Q: What does DFT-r2SCAN give for Ca10 O24 P6 Te1 (space group P-3, no. 147)?
A: The modulus of rigidity (G) is 42.9 GPa, the Young's modulus E is 111 GPa, the Poisson's ratio σ is 0.29, the D_calc is 3.35 g/cm3, the modulus of hydrostatic compression is 86.1 GPa and the universal anisotropic index is 0.15.

Task: estimate the DFT-r2SCAN result for YSc3Ni4 (space group R-3m).
Answer: modulus of rigidity (G) 34.9 GPa, Young's modulus E 93.3 GPa, Poisson's ratio σ 0.34, D_calc 5.75 g/cm3, modulus of hydrostatic compression 88.2 GPa and universal anisotropic index 2.2

Task: estimate the DFT-r2SCAN result for Ge1 Mg2 P4 Sn1 (space group I-4, no. 82).
Answer: modulus of rigidity (G) 32.2 GPa, Young's modulus E 83.3 GPa, Poisson's ratio σ 0.29, D_calc 3.21 g/cm3, modulus of hydrostatic compression 66.9 GPa and universal anisotropic index 0.78

Task: estimate the DFT-r2SCAN result for Zr4SnSiC2 (space group P-6m2).
Answer: modulus of rigidity (G) 94.0 GPa, Young's modulus E 233 GPa, Poisson's ratio σ 0.24, D_calc 6.49 g/cm3, modulus of hydrostatic compression 147 GPa and universal anisotropic index 0.07